First-principles data

r²SCAN run on TaWS4, Cl on the S site (next to 1 Ta and 2 W) in a sheet, dopant: Cl, 12.5% finished: density of states within about 0.4 eV of the Fermi energy = 0.240 states/eV per atom
PET-MAD-S 1.6 (machine-learned potential) run on Hf2Zr2NbC3N2 (Imm2) finished: B0 = 229 GPa
PBE run on SiSe2 (I-42d) finished: formation enthalpy = -0.42 eV/atom; vs experimental value: SiSe2 (phase not stated): formation enthalpy -177.6 kJ/mol (single crystal, 298.15 K, fluorine combustion calorimetry)
PBE run on NiCu6(100) (C2/m), 4.2 Å thick film finished: computed band gap = 0.00 eV